Computed values

When Zr on Ta's site in B-Ta2O5 (C2/c) is calculated with r2SCAN with HSE06 band edges, the (+1/0) donor level above the valence band is 0.79 eV, the (+1/0) donor level below the conduction band is 3.90 eV, the (0/−1) acceptor level above the valence band is 0.83 eV and the (0/−1) acceptor level below the conduction band is 3.86 eV. When a (1 0 -1)-oriented surface of AgOCN (P21/m, no. 11) (O-terminated, with C beneath) is calculated with r2SCAN+rVV10, the surface energy σ is 0.22 J m⁻². We ran HSE on a (1 1 0)-oriented surface of La3AlO6 (Cmc21, no. 36) (O-terminated, with La and O beneath, from the bulk band edges) and found that its ionization energy is 5.61 eV. We ran r²SCAN on the neutral Al vacancy in Sr8Al7 (P213, no. 198) (site 12b at 0.0 0.33 0.06, Al-rich) and found that its E_f is 1.13 eV. When a (01-12)-oriented surface of Sr3MgPtO6 (R-3c, no. 167) (O-terminated, with SrMg beneath, from the bulk band edges) is calculated with HSE, the EA is 0.66 eV. When substitutional vanadium on the Ga site in Ag2InGaTe4 (I-4, no. 82) is calculated with HSE, the (0/−1) acceptor level above the valence band is 0.93 eV and the (0/−1) acceptor level below the conduction band is 0.20 eV. When a pair made of substitutional N on the O site and substitutional F on the O site in monoclinic HfO2 is calculated with PBE0, the binding energy Eb ((F_O–N_O)⁺⁵ from F_O⁺¹ + N_O⁺⁴, > 0 is attractive) is -0.73 eV, the binding energy Eb ((F_O–N_O)⁺³ from F_O⁺¹ + N_O⁺², > 0 is attractive) is -0.32 eV, the binding energy Eb ((F_O–N_O)⁰ from F_O⁺¹ + N_O⁻¹, > 0 is attractive) is 0.37 eV and the binding energy Eb ((F_O–N_O)⁻¹ from F_O⁰ + N_O⁻¹, > 0 is attractive) is 0.24 eV. When the (101) surface of CaSi2B2O8 (Pnma) (ending in 2 O over Ca, from the bulk band edges) is calculated with HSE, the ionization energy is 8.49 eV. When a (1 1 0)-oriented surface of antiperovskite Mn3IrN (Pm-3m, no. 221) (terminated by a half layer of Mn, with MnIrN beneath) is calculated with r²SCAN, the Mn magnetic moment (topmost sites, within atomic spheres) is 3.64 μ_B. When the (011) surface of beta-Cu2V2O7 (C2/c) (ending in O over O and 3 O, from the bulk band edges) is calculated with r²SCAN, the ionization energy is 7.77 eV. When substitutional P on the Si site in orthorhombic ZnSiN2 (in the growth that favours it most) is calculated with r2SCAN with HSE06 band edges, the defect formation energy at the valence band maximum (q = +1) is -2.16 eV, the defect formation energy at the valence band maximum (q = 0) is 2.63 eV and the defect formation energy at the valence band maximum (q = -1) is 7.74 eV. We ran r²SCAN on a pair made of substitutional Ti on the Mg site and substitutional B on the Mg site in periclase (MgO) (remark: B_Mg–Ti_Mg can rearrange into a lower defect) and found that its binding energy Eb ((B_Mg–Ti_Mg)⁺³ from B_Mg⁺¹ + Ti_Mg⁺², > 0 is attractive) is 0.09 eV, its binding energy Eb ((B_Mg–Ti_Mg)⁺² from B_Mg⁺¹ + Ti_Mg⁺¹, > 0 is attractive) is 0.14 eV, its binding energy Eb ((B_Mg–Ti_Mg)⁺¹ from B_Mg⁺¹ + Ti_Mg⁰, > 0 is attractive) is 0.22 eV, its binding energy Eb ((B_Mg–Ti_Mg)⁰ from B_Mg⁰ + Ti_Mg⁰, > 0 is attractive) is 0.18 eV and its binding energy Eb ((B_Mg–Ti_Mg)⁻¹ from B_Mg⁻¹ + Ti_Mg⁰, > 0 is attractive) is 0.86 eV. We ran r²SCAN on a (01-11)-oriented surface of trigonal K2GeF6 (terminated by 2 F, with F beneath, from the bulk band edges) and found that its EA is 2.21 eV. We ran HSE on a pair made of substitutional P on the C site and substitutional Ga on the Si site in 4H-SiC and found that its binding energy Eb ((Ga_Si–P_C)⁰ from Ga_Si⁻¹ + P_C⁺¹, > 0 is attractive) is 0.55 eV. We ran HSE on Ti vacancy in Zn2Ti3O8 (P4332) and found that its (+4/+3) transition level above the valence band is 0.44 eV and its (+4/+3) transition level below the conduction band is 3.97 eV. We ran r2SCAN with HSE06 band edges on substitutional N on the O site in IrP3O9 (P-1, no. 2) (site 2i at 0.48 0.17 0.23) (remark: further charges may be stable) and found that its unpaired-spin count for q = 0 is 1 and its unpaired-spin count for q = -1 is 0.00. We ran r2SCAN with HSE06 band edges on Pr2O2Te (I4/mmm) and found that its p-type doping limit above the VBM is -0.24 eV. When TiNbSe4 (C2/m, no. 12) is calculated with r2SCAN+rVV10, the E_exfol is 23.2 meV/Å², the layer exfoliation energy (ΔE_exf) is 83 meV atom⁻¹, the density of states D(EF) of the free-standing layer is 0.41 per eV per atom, the Φ_monolayer is 5.21 eV and the geometric thickness of one layer (without vdW radii) is 3.21 Å. When a Cd-on-Ho antisite defect in CsHoCdTe3 (Cmcm, no. 63) (in the growth that favours it most) is calculated with r2SCAN+rVV10 with HSE06 band edges (remark: further charges may be stable), the defect formation energy at the valence band maximum (q = +1) is 1.05 eV, the defect formation energy at the valence band maximum (q = 0) is 0.82 eV and the defect formation energy at the valence band maximum (q = -1) is 1.24 eV. We ran r2SCAN+rVV10 with HSE06 band edges on interstitial H in PdSeO3 (P21/m) (in equilibrium with the phases into which the crystal would decompose) and found that its ΔHf (EF = E_VBM + Eg/2) is 1.26 eV. We ran r²SCAN on diffusion of the C_Si-V_Si complex in diamond-cubic Si (neutral charge state, unpaired electrons: 2) (remark: If the spin changes on the way, to 0 unpaired electrons, the barrier in r2SCAN could be as low as 2.46 eV; If the spin changes on the way, to 0 unpaired electrons, the barrier in HSE06 could be as low as 2.37 eV) and found that its migration barrier in all three dimensions is 2.60 eV. When diffusion of the Li_Zn-V_Zn complex in wurtzite ZnO (3- charge state) is calculated with r²SCAN (remark: The guest and the vacancy have formal charges of one sign, so they may repel, and be kept together only by the definition), the migration barrier in the (0 0 1) plane is 1.05 eV, the energy at the top of the highest solute-atom jump is 1.02 eV and the upper-bound migration barrier for 3D percolation is 1.18 eV. When Nb on Mo's site in Sr2MgMoO6 (I4/m) is calculated with r2SCAN with HSE06 band edges, the 0–0 transition energy for electron capture starting from charge state 0 is 2.62 eV, the lattice relaxation energy for electron capture by the 0 charge state is 1.05 eV, the mean phonon energy ħω for electron capture at q = 0 is 50 meV, the lower limit of the Huang-Rhys parameter for electron capture at q = 0 is 21.0, the classical electron capture barrier for charge state 0 is 0.58 eV and the luminescence band maximum for radiative capture of an electron by the defect with charge 0 is 1.57 eV. We ran r²SCAN on a pair made of substitutional Sn on the Ga site and substitutional S on the N site in wurtzite GaN (P63mc, no. 186) (remark: at or just beyond a band edge in HSE06) and found that its (+1/0) donor level above the valence band is 2.63 eV. When La8Ge3Se5 (R-3m, no. 166) is calculated with r2SCAN+rVV10, the formation enthalpy is -1.86 eV per atom. When the (001) surface of wolframite-type MgMoO4 (P2/c) (ending in O over O and MgMo) is calculated with r²SCAN, the shift of the outer O atoms toward the vacuum, relative to the slab midplane is 0.20 Å. We ran r²SCAN on a (1 1 2)-oriented surface of MnPd6In (P4/mmm, no. 123) (MnPd6In-terminated, with MnPd6In beneath) and found that its work function φ is 4.73 eV. When a (1 0 1)-oriented surface of Ba3Y2O6 (I4/mmm, no. 139) (O-terminated, with Y beneath, from the bulk band edges) is calculated with r²SCAN, the EA is 1.00 eV. We ran r²SCAN on the (101) surface of GaAlP2 (I-42d) (ending in half a plane of P over Ga, P and Al, from the bulk band edges) and found that its ionization energy is 5.25 eV. We ran r²SCAN on a (1 0 0)-oriented surface of ordered Mg1.5Zn0.5In (P4/mmm, no. 123) (terminated by a half layer of ZnIn2, with 3 Mg beneath) and found that its surface energy σ is 0.69 J m⁻². We ran r2SCAN+U+rVV10 on a (1 0 1)-oriented surface of Mn(OH)Cl (Pnma, no. 62) (Cl-terminated, with Cl beneath, from the bulk band edges) and found that its ionization energy is 6.68 eV. When a Mo-on-Ca antisite defect in Sr2CaMoO6 (P21/c, no. 14) is calculated with r2SCAN with HSE06 band edges (remark: further charges may be stable), the unpaired-spin count for q = +4 is 0.00 and the unpaired-spin count for q = +3 is 1.